Calculated properties

Q: What does r2SCAN give for a Zn atom (bonded to 3 O and 1 H; to 4 O without the defect; 1.69 Å from the defect) at an O vacancy holding one H (charge -1; as H on metal; the missing O was bonded to 1 In, 1 Ga and 2 Zn; nearest metals Zn at 1.9 Å, Zn at 1.9 Å, In at 2.5 Å, Ga at 2.9 Å and In at 3.4 Å) in In-Ga-Zn oxide (amorphous, 1:1:2 metal atomic ratio) (remark: such values missed their lab check; a learned potential made the glass; it may ionize in a larger cell; metals trap two of the electrons, and in HSE06 such forms are almost never as stable as charge +1; includes a lasting rearrangement of the glass)?
A: The ⁶⁷Zn quadrupole coupling constant (C_Q) is -13.1 MHz and the η_Q is 0.77.

Task: estimate the r²SCAN + spin-orbit coupling result for tetragonal Tl2Pt (I4/mcm, No. 140) (r²SCAN geometry).
Answer: average carrier speed at the Fermi level 7.52 ×10⁵ m/s

Q: What does r²SCAN+rVV10 give for the reaction H* + H* → H2(g) (recombinative desorption) at two bonded surface atoms (Ga-H and N-H) on otherwise clean GaN(10-10), with one Al atom in the nearest like top site that isn't bonded to the site (1.32 nm² surface cell)?
A: The change in activation barrier due to zero-point energy is -0.15 eV and the difference in zero-point energy between the separated products and the reactant state (products minus reactant) is -0.24 eV.

Q: What does r2SCAN give for wz-Al0.75Sc0.25N with a cation-site Lu concentration of 4.17% (no applied stress, one SQS realization with cell contents Al34Sc12Lu2N48)?
A: The longitudinal acoustic velocity along c (open circuit) is 8.73 km/s.

Task: estimate the B2GP-PLYP-D3(BJ)//ωB97X-D3(BJ) result for gaseous RuH (name: ruthenium monohydride) (remark: not checked against measurements; not a one-electron transition, so may not be a spectrum's first strong band).
Answer: first vertical ionization energy 8.20 eV

Task: estimate the harmonic transition-state theory on optB88-vdW//rev-vdW-DF2 result for the loss of one H atom from adsorbed CH2N to the Rh(111) surface, leaving HCN* and H* (remark: the same calculation in rev-vdW-DF2 missed its lab check on barriers).
Answer: log₁₀ of the forward rate constant k_f (s⁻¹) at 200 °C 4.8, log₁₀ of the forward rate constant k_f (s⁻¹) at 300 °C 6.3, log₁₀ of the forward rate constant k_f (s⁻¹) at 400 °C 7.3 and log10 of the reverse rate constant in s⁻¹ at 300 °C, per site at unit coverages 6.5

Task: estimate the transition-state theory with Eckart tunneling on CCSD(T)//ωB97X-D3(BJ) result for the vapor-phase ligand metathesis of TiBr4 with SiH2Cl2 giving TiHBr3 and SiHBrCl2 (remark: not checked against measurements; part of the path wasn't followed, so the barrier may be higher; its basis overbinds saddles with such heavy atoms, so the barrier is probably too low).
Answer: log₁₀ of the rate coefficient in cm³ molecule⁻¹ s⁻¹ at 100 °C in the high-pressure limit -30.5, log₁₀ of the rate coefficient in cm³ molecule⁻¹ s⁻¹ at 200 °C in the high-pressure limit -27.2, log₁₀ of the rate coefficient in cm³ molecule⁻¹ s⁻¹ at 300 °C in the high-pressure limit -25.0 and log₁₀ of the rate coefficient in cm³ molecule⁻¹ s⁻¹ at 400 °C in the high-pressure limit -23.4

Task: estimate the HSE06 on r²SCAN geometries result for the 24 Ga atoms in a-InGaZnO4 (cooling rate 270 K/ps) (defect-free, melt-quenched sample 6) (remark: such values missed their lab check; a learned potential made the glass).
Answer: average absolute nuclear quadrupole coupling constant C_Q of ⁷¹Ga across all sites 17.2 MHz, mean gallium-71 quadrupolar coupling magnitude C_Q for the 18 atoms with 4 oxygen nearest neighbours 18.1 MHz and mean gallium-71 quadrupolar coupling magnitude C_Q for the 5 atoms with 5 oxygen nearest neighbours 16.1 MHz

Q: What does r2SCAN give for the Ru-S pair (Ru on Cu's site and S on Cu's site) in Cu (Fm-3m) (108-site supercell, 4.48 Å apart, on lattice sites 4.37 Å apart, sharing 2 host neighbours) (remark: this method missed its lab check on indium's pairs in Cu and Ag)?
A: The binding energy of the complex (positive if association is favoured) is 0.061 eV.

Q: What does harmonic transition-state theory on rev-vdW-DF2 give for the reaction Cu(iPr-amd)* → Cu(CH3CH(CH2)NC(CH3)NCH(CH3)CH3)* + H* on Al-terminated θ-CuAl2(001) precovered with 3.8 CH3 per nm² (1.83 nm² cell, iPr-amd: N,N'-diisopropylacetamidinate) (remark: this method missed its lab check on clean surfaces' barriers; the surface itself rearranges; the layer rearranges into a lower form than its reference; the search may have missed a lower arrangement of the layer; may be too fast, as any rise to the separated fragments isn't counted)?
A: The log₁₀ of the forward rate constant k_f (s⁻¹) at 200 °C is -4.8, the log₁₀ of the forward rate constant k_f (s⁻¹) at 300 °C is -1.8 and the log₁₀ of the forward rate constant k_f (s⁻¹) at 400 °C is 0.3.

Task: estimate the LC-ωPBE-D3(BJ)/SMD//B3LYP-D4 with no outer waters and a literature proton hydration energy result for the aqueous equilibrium [TaO(OH)3(H2O)2] + HSO3⁻ + H⁺ ⇌ [Ta(SO3)(OH)3(H2O)] + 2 H2O (ligand, in any protonation state: sulfite) (remark: not checked against measurements, and ωB97M-V/SMD's mean absolute error on binding constants is 8.1 log units).
Answer: log10 equilibrium constant (25 °C) 11.9

Task: estimate the optB88-vdW//rev-vdW-DF2 result for the CH3C(CH2)CH2 adsorbate on the Al/Ir-terminated IrAl(110) facet (remark: the same calculation in rev-vdW-DF2 missed its lab check).
Answer: formation energy relative to CH4(g) and H2(g) 2.53 eV

Q: What does PBEsol give for wurtzite GaN with Mg on 16.7% of the cation sites and Ti on 16.7% of the cation sites (stress-free, one quasi-random Ga32Mg8Ti8N48 cell, single domain) (remark: not checked against measurements)?
A: The C11 is 286 GPa, the C12 is 127 GPa, the C13 is 106 GPa, the C33 is 274 GPa and the C44 is 75 GPa.

Task: estimate the r²SCAN+rVV10 result for the reaction Hf(NMe2)4 → Hf(NMe2)3* + NMe2* (dissociative adsorption) on Ir(111) clean surface (1.02 nm² surface cell).
Answer: zero-point correction to E_ads before reaction 0.02 eV and zero-point vibrational energy (ZPVE) correction to the reaction energy of the product relative to the separated reactants -0.03 eV

Q: What does B2GP-PLYP-D3(BJ)//ωB97X-D3(BJ) give for the gas-phase dissociative electron attachment e⁻ + CF3OCHF2 → CF3O + CHF2⁻ (parent molecule: difluoromethyl trifluoromethyl ether) (remark: not checked against measurements)?
A: The E_th (thermochemical, 0 K) is 3.81 eV.

Task: estimate the rev-vdW-DF2 result for Ru(tmm)(CO)2 adsorbed on Ru/Si-terminated CsCl-type RuSi(110) (tmm: trimethylenemethane).
Answer: minimum adsorbate–surface Ru–Si distance 2.30 Å, minimum Ru-Ru bond length between adsorbate and surface 2.79 Å, minimum adsorbate–surface C–Ru distance 2.07 Å, r_max(Ru–C), adsorbate-internal bonds 2.23 Å, longest C-C bond length in the adsorbate 1.49 Å and adsorbate C–O bond length 1.18 Å